First-principles data

r2SCAN predicts that Ni2CuIn3 (Cmmm) has a ΔE_f of -0.19 eV per atom.
rev-vdW-DF2 predicts that NbMoSe3S (#156) has a ΔE_f of -0.87 eV per atom.
MACE-MPA-0 (machine-learned potential) gives SnTe2O6 (#205) a ΔE_f of -1.39 eV per atom.
PET-OMat-S (machine-learned potential) predicts that PdCuSnBi (#25) has a ΔE_f of -0.15 eV per atom.
PET-OMat-S (machine-learned potential) gives TiMo2N3 (#164) a ΔE_f of -0.83 eV per atom.
LDA predicts that ordered Ga0.8Al0.2Sb (#119) has a ΔE_f of -0.16 eV per atom.
rev-vdW-DF2 gives GeSn5O6 (P4mm) a ΔE_f of -1.41 eV per atom.
optB86b-vdW predicts that ZrSnS3Se (#156) (remark: doubtful: it includes the strain energy of another functional's geometry) has a ΔE_f of -1.09 eV per atom.
SevenNet-l3i5 (machine-learned potential) predicts that ordered InP0.75As0.25 (#115) has a ΔE_f of -0.23 eV per atom.
LAK predicts that Na2MgPb (#194) has a ΔE_f of -0.17 eV per atom.
PET-MAD-S 1.6 (machine-learned potential) predicts that ordered AlP0.2As0.8 (#160) has a ΔE_f of -0.64 eV per atom.
rVV10 predicts that Hf3Nb2Mo3N8 (#6) (remark: doubtful: it includes the strain energy of another functional's geometry) has a ΔE_f of -0.92 eV per atom.
MACE-MPA-0 (machine-learned potential) gives Sr2HfSnO6 (#123) a ΔE_f of -2.93 eV per atom.
PBEsol gives Ag3Zn3Ga2 (#38) a ΔE_f of -0.03 eV per atom.
rVV10 gives Pd2Ni2SiGe3 (#6) (remark: doubtful: it includes the strain energy of another functional's geometry) a ΔE_f of -0.26 eV per atom.
r2SCAN predicts that Al3AsS3 (#160) has a ΔE_f of -0.07 eV per atom.
PBE gives ordered Mg0.6Zn0.4O (#166) (remark: doubtful: it includes the strain energy of another functional's geometry) a ΔE_f of -2.06 eV per atom.
PET-OMAD-S (machine-learned potential) predicts that MgNb3 (#225) has a ΔE_f of 0.24 eV per atom.
PET-OMat-S+D3(BJ) (machine-learned potential) gives In8Te3Se3S2 (#156) a ΔE_f of -0.41 eV per atom.
PBE predicts that In2GaAlAs4 (#115) has a ΔE_f of -0.31 eV per atom.
MACE-MPA-0 (machine-learned potential) predicts that SrCaSn2O6 (#51) (Pmma ordered phase, 33% dissimilar pairs) has a ΔE_f of -2.37 eV per atom.
SevenNet-l3i5 (machine-learned potential) predicts that MgHgZnSe3 (P3m1) has a ΔE_f of -0.52 eV per atom.
PBE+D3(BJ) gives Hg6S5Se (#115) a ΔE_f of -0.22 eV per atom.
LDA gives PbSiGe2 (#156) (remark: doubtful: it includes the strain energy of another functional's geometry) a ΔE_f of 0.28 eV per atom.